GaCu2Ag (space group P4/mmm), at the lattice parameters of AuCu2Ag | r2SCAN | electronic density of states near the Fermi level (within about 0.2 eV) 0.290 states/eV per atom | avg. Fermi velocity vF 10.96 10⁵ m/s | Voigt–Reuss–Hill shear modulus 24.43 GPa | Hill Young's modulus EH 67.66 GPa | elastic stiffness coefficient c11 135.0 GPa | elastic stiffness coefficient c12 63.00 GPa
YCuPb (space group P63/mmc) | TASK | electronic density of states near the Fermi level (within about 0.2 eV) 0.235 states/eV per atom
Cu2GeTe3 (space group Imm2), at 2 GPa | WC | electronic density of states near the Fermi level (within about 0.2 eV) 0.177 states/eV per atom
ordered W0.5Mo0.5Pd2 (space group P4/mmm), applied [001]–[110] shear of +4.5% | LDA | electronic density of states near the Fermi level (within about 0.2 eV) 0.728 states/eV per atom | elastic strain energy 12.25 meV atom⁻¹ | stress in shear 6.061 GPa
Mn3Pt5 (space group P4/mmm) | PBEsol+SOC (remark: not the ground state) | electronic density of states near the Fermi level (within about 0.2 eV) 0.840 states/eV per atom | largest atomic spin magnetic moment 3.660 μB | largest single-atom μ_orb (magnitude) 0.049 μB
Cu2ZnGaTe4 (space group I-4), +0.5% uniaxial strain along [100] | PBEsol | electronic density of states near the Fermi level (within about 0.2 eV) 0.417 states/eV per atom | elastic strain energy 0.131 meV atom⁻¹ | stress along the uniaxial loading direction (positive for tension) 0.297 GPa
TaRe2Ga (space group P4/mmm), at the lattice parameters of TaMn2Ga | WC | electronic density of states near the Fermi level (within about 0.2 eV) 0.678 states/eV per atom | avg. Fermi velocity vF 5.305 10⁵ m/s
ZrMoSe4 (space group P2/m) | optPBE-vdW | electronic density of states near the Fermi level (within about 0.2 eV) 0.658 states/eV per atom